DFT results

* barium zinc platinum telluride (BaZnPtTe3) (Pnma): r²SCAN ρ_calc 6.55 g/cc, formation energy ΔEcp relative to the most competing phases 133 meV atom⁻¹, cohesive energy (E_coh) 3.58 eV per atom
* intermetallic BaTa3Zn5 (P-6m2): r²SCAN ρ_calc 9.19 g/cc, formation energy ΔEcp relative to the most competing phases 44 meV atom⁻¹, cohesive energy (E_coh) 3.83 eV per atom, Fermi-level density of states 0.54 per eV per atom
* Mg3Be4P4S (R-3m): r2SCAN+rVV10 ρ_calc 2.49 g/cc, formation energy ΔEcp relative to the most competing phases 2 meV atom⁻¹, cohesive energy (E_coh) 3.95 eV per atom
* iron titanium oxide (Fe17Ti6O32) (P1): r2SCAN+U ρ_calc 4.68 g/cc, formation energy ΔEcp relative to the most competing phases 62 meV atom⁻¹
* barium nickel hafnium oxide (BaNi2HfO6) (Pmna): r2SCAN+U ρ_calc 7.17 g/cc, formation energy ΔEcp relative to the most competing phases 96 meV atom⁻¹, Fermi-level density of states 0.25 per eV per atom
* indium tin antimonide (InSn3Sb) (Imma), (015) surface: r2SCAN+rVV10 work function Φ 4.32 eV
* calcium cobalt germanide (CaCoGe) (P4/nmm): r²SCAN spin-spiral energy gain over the lowest collinear state 0.0 meV per magnetic atom, turn angle per unit length of the magnetic spiral 0 ° per nm, deviation from collinearity of the nearest mutually rotated spins in the spin spiral 0.00 °
* aluminum zirconium molybdenum sulfide (AlZrMoS5) (R-3m): r2SCAN+rVV10 formation energy ΔEcp relative to the most competing phases 37 meV atom⁻¹, cohesive energy (E_coh) 5.21 eV per atom, Fermi-level density of states 0.27 per eV per atom
* Rb2Fe2O3 (Cm): r2SCAN+U volume per atom 21.4 Å^3/atom
* barium technetium oxide (BaTcO3) (P63/mmc), (11-20) surface: r²SCAN surface energy 1.25 J m⁻²
* yttrium platinum selenide (Y2PtSe4) (P4/mmm): r2SCAN+rVV10 magnetic moment per atom 0.00 μ_B/atom
* scandium aluminum zirconium selenide (ScAlZrSe5) (C2/m): r2SCAN+rVV10 volume per atom 25.7 Å^3/atom